DFT results

HSE06@PBE predicts that a sheet of MoS2Se6W3 (biaxially strained in plane by -1%) has a calculated smallest direct gap of 2.079 eV.
optB88-vdW predicts that hexagonal La2O2S in P-3m1 ((11-20)-plane biaxial strain: +2.4%, cell clamped out of plane) has a calculated smallest direct gap of 3.207 eV.
GFN1-xTB (tight binding) predicts that GeN8Si5 in R-3m ((0001)-plane biaxial strain: -3%, cell clamped out of plane) has a calculated smallest direct gap of 2.859 eV.
hybrid DFT (HSE06) gives HgPbTe2 in P3m1 (remark: doubtful: the step to a band edge, which was taken from another method's bands, may not hold here) a calculated smallest direct gap of 1.078 eV.